With MACE-MPA-0 (machine-learned potential), we obtain for Ba3RhTaO7 (No. 107) a frequency of the lowest Γ-point optical mode (negative values denote imaginary frequencies) of 28.80 cm-1.